Simulation summary

Within HSE06, an As vacancy near the interface of HfO2 on Ga-terminated GaAs(001) (7.6 Å into the GaAs from interface 1, the upper cation-terminated (001) face of GaAs against HfO2, at a site bonded to 4 Ga) (remark: one site in one model; a metastable level; the defect moves or rebonds away from this site; includes a wider rearrangement of the stack; this method missed its lab check) is found to have a -2/-3 trap level above the GaAs valence band edge of 0.89 eV, a trap depth below the GaAs conduction band edge, -2/-3 transition of 0.36 eV, a Fermi level above the amorphous HfO2 VBM at which charge states -2 and -3 have equal formation energy of 3.03 eV and an E_c − E(-2/-3), amorphous HfO2 of 2.52 eV.
the decomposition of surface-bound Mo(CO)6 to surface-bound Mo(CO)5 and CO on silicon-terminated Mo5Si3(110) was studied in optB88-vdW//rev-vdW-DF2 (remark: the same calculation in rev-vdW-DF2 missed its lab check), where its intrinsic activation energy of the surface step, from the adsorbed reactant equals 0.57 eV and its transition-state energy relative to the gas-phase reactant equals 0.08 eV.
Within r2SCAN+rVV10, the band of the Si-N stretch of NH2 bonded to Si (one mode per cell) at the reacting site after the step NH3(g) → NH2* + H* (at two bonded surface atoms (bare Si and bare Si)) on otherwise H-covered Si(110) (1.3 nm² cell) (remark: the product may have lower forms) is found to have a bond length averaged over the stretching bonds of 1.730 Å and a longitudinal Cartesian force constant between the bonded atoms of 21.3 eV/Å².
The etch step (*O)SiF3 + HF(g) + NH3(g) → *OH + NH3(g) + SiF4(g) (HF breaking the last Si-O back bond, with NH3 as the proton's relay; once the site has reacted with 2 HF) on α-quartz SiO2(10-10) surface with 7.6 vicinal Si-OH groups per nm² (supercell cross-section 1.31 nm²) was studied in r2SCAN+rVV10 (remark: this method missed its lab check on barriers; a better way to the gas may need less; a higher saddle may lie on the way; a proton is already shared or passed in the adsorbed state), where its overall activation energy (maximum energy rise from any state to any later state, desorption included) equals 1.74 eV.
An O atom (bonded to 4 In; 3.61 Å from the defect) at an O vacancy (charge +2; the missing O was bonded to 4 In; nearest metals In at 2.2 Å, In at 2.5 Å, In at 2.6 Å, In at 2.7 Å and In at 3.1 Å) in amorphous mixed oxide of indium, gallium and zinc in the atomic proportions 3:1:1 was studied in LAK on r2SCAN geometries (remark: such values missed their lab check; a learned potential made the glass), where its ¹⁷O quadrupolar coupling constant C_Q equals -3.85 MHz.
Within HSE06 ΔSCF, a Si atom (bonded to 3 Si at 2.32 to 2.36 Å and 1 Ge at 2.39 Å; 3.9 Å from the defect's centre; 6.3 Å into the Si0.75Ge0.25 from the interface) at a Ge vacancy (charge -1; spin moment 1 μB; 6.3 Å into the Si0.75Ge0.25 from the interface) in a stack of SiO2/Si0.75Ge0.25(001) system with the in-plane lattice parameter fixed to that of Si (remark: atoms' shifts narrowly missed their lab check; one small model of the interface; the alloy is an ordered stand-in; the mean of any spin-split line; the frozen core made Si's shifts 12% too large in test molecules) is found to have a XPS binding-energy shift of Si 2p from the same atom's defect-free value of -0.59 eV.
Within HSE06, interstitial Mn in cubic Y2O3 in Ia-3 (in the lowest form on its migration path) (remark: a rival form or path lies close; not checked against measurements) is found to have a defect relaxation volume in charge state +2 at E_F = E_VBM of 12.3 Å³ and a defect relaxation volume in charge state +2 at E_F = E_CBM of 21.6 Å³.
Within r2SCAN, an O atom (bonded to 2 Ga and 1 Zn; 3.23 Å from the defect) (the higher in coupling of 2 such) at an O vacancy with one H 2.4 Å away (charge -1; as H on metal; the missing O was bonded to 1 Ga and 2 Zn; the metals nearest to the vacant site are Ga at 1.4 Å, Zn at 1.6 Å, Zn at 1.7 Å, Ga at 3.3 Å and Ga at 3.4 Å) in amorphous Ga-Zn oxide (Ga:Zn = 1:1) (remark: such values missed their lab check; a learned potential made the glass; metals trap two of the electrons; the sign means little, as η is near 1) is found to have a ¹⁷O quadrupolar coupling constant C_Q of 5.60 MHz and a η (EFG) of 0.97.